Computed values

A neutral aluminum-on-antimony antisite defect (next to 2 Al and 2 In) in ordered In$_{0.75}$Al$_{0.25}$Sb (space group C2, No. 5) (48-atom supercell) was studied in DFT-PBEsol, where its calculated highest occupied to lowest unoccupied eigenvalue gap equals 0.000 eV.
Within TASK, ordered LiIn$_{0.5}$Al$_{0.5}$Se$_{2}$ (space group I$\bar{4}$2m, No. 121) is found to have a calculated largest E$_{g}$ near the Fermi energy of 2.812 eV and a calculated highest occupied to lowest unoccupied eigenvalue gap of 2.812 eV.
MgLaRhSi$_{2}$ (space group F222, No. 22) was studied in MACE-MPA-0 (machine-learned potential), where its K$_{0}$ equals 105 GPa.
Within AM05, Ta$_{2}$Mo$_{2}$C$_{3}$ (space group C2/m, No. 12) is found to have a density of states N(E) averaged over approximately E$_{F}$ ± 0.2 eV of 0.416 states/eV per atom.
Within DFT-HSE06, the (110) surface plane of cesium hexachloroselenate (space group Fm$\bar{3}$m, No. 225) (7.3 Å thin film) is found to have a calculated VBM–CBM gap of 3.81 eV.
SrMgZnGa$_{2}$ (space group I$\bar{4}$m2, No. 119) was studied in MS2 (remark: doubtful: it includes the strain energy of another functional's geometry), where its formation energy per atom equals -0.33 eV/atom.
Within HSEsol, the (101) surface plane of Sc$_{3}$Zn$_{2}$In (space group P4/mmm, No. 123) (9.5 Å thin film) is found to have a calculated VBM–CBM gap of 0.00 eV.
Within DFT (LDA), a neutral selenium-on-sulfur antisite defect (site 2 of 3) in Pb$_{7}$SnS$_{4}$Se$_{4}$ (space group P2/m, No. 10) (32-site supercell, all Δμ = 0 relative to the elemental phases) (remark: doubtful: it includes the strain energy of another functional's geometry) is found to have a ΔE$_{f}$ of -0.01 eV.
Nitrogen replacing oxygen (4-fold site) in NaBa$_{2}$Ta$_{3}$O$_{9}$ (space group P$\bar{3}$m1, No. 164) (1 out of 18) was studied in MS1, where its density of states N(E) averaged over approximately E$_{F}$ ± 0.4 eV equals 0.176 states/eV per atom.
Within DFT (LDA), tantalum replacing tungsten in WAl$_{3}$ (space group Pmm2, No. 25) (1 out of 8) is found to have a density of states N(E) averaged over approximately E$_{F}$ ± 0.4 eV of 0.351 states/eV per atom.
ordered Ba$_{1.5}$Ca$_{0.5}$Mg (space group P4/mmm, No. 123) was studied in DFT-PBEsol, where its average volume per atom equals 42.9 Å³ per atom.
Within DFT-PBEsol, a neutral antimony-on-gallium antisite defect (site 5 of 5) in InGa$_{5}$AsSb$_{5}$ (space group P3m1, No. 156) (36-atom supercell) (remark: doubtful) is found to have a total magnetization of the cell of 0.444 Bohr magnetons and a maximum site-projected spin moment of 0.042 Bohr magnetons.
A sheet of RhTeBr (space group C2/m) (1 layer) was studied in HISS+SOC, where its calculated VBM–CBM gap equals 2.46 eV.
Within DFT-HSE06, tungsten replacing germanium in stannite-type copper zinc germanium sulfide (1 out of 4) (remark: doubtful: differences from other cells or methods may come from unequal k-meshes, smearings or other settings) is found to have a maximum site-projected spin moment of 1.164 Bohr magnetons.
The (10$\bar{1}$0) surface plane of Zr$_{3}$RuZn$_{2}$ (space group P$\bar{3}$m1, No. 164) (12.0 Å thin film) was studied in DFT-HSE06, where its calculated VBM–CBM gap equals 0.00 eV.
Within DFT-HSE06, Ir$_{4}$Ru$_{5}$ (space group I4/mmm, No. 139) is found to have a calculated VBM–CBM gap of 0.00 eV.
Ca$_{2}$Sc$_{2}$Sb$_{2}$P (space group I4/mmm, No. 139) was studied in DFT-PBEsol, where its K$_{0}$ equals 56 GPa.
Within DFT-r2SCAN, SbAlTe$_{3}$ (space group P$\bar{1}$, No. 2) is found to have a calculated highest occupied to lowest unoccupied eigenvalue gap of 0.097 eV.
Tantalum replacing vanadium in ZrNbV$_{4}$ (space group F$\bar{4}$3m, No. 216) (1 out of 16) was studied in r²SCAN+rVV10, where its density of states N(E) averaged over approximately E$_{F}$ ± 0.4 eV equals 1.539 states/eV per atom.
Within DFT-r2SCAN, F substituting for O (site 15 of 15) in Al10Ge2O19 (space group Cmc21) (1 in 38) is found to have a total magnetization of the cell of 1 Bohr magnetons and a maximum site-projected spin moment of 0.183 Bohr magnetons.
A neutral Rb vacancy in RbHg2InTe4 (space group I222) (32-atom cell, from the pure elements) was studied in DFT-PBEsol, where its ΔE$_{f}$ equals 3.52 eV.
Ni6AuAg3InSn (space group P3m1) was studied in DFT-HSE06, where its average volume per atom equals 16.0 Å³ per atom.
Within DFT-r2SCAN, F substituting for O in LaIrSbO6 (space group P312) (1 in 18) is found to have an a-axis lattice constant of 5.304 Å, a c lattice constant of 5.170 Å, a mean dopant–neighbour distance over the 2 closest atoms of 2.154 Å and a change in cell volume per atom of 0.558 %.
The (11$\bar{2}$0) surface plane of CoCu$_{2}$Al$_{4}$ (space group R$\bar{3}$m, No. 166) (4.1 Å thin film) was studied in r²SCAN+rVV10, where its spin polarisation of the electronic states near the Fermi level equals 2.95 % and its maximum site-projected spin moment equals 1.792 Bohr magnetons.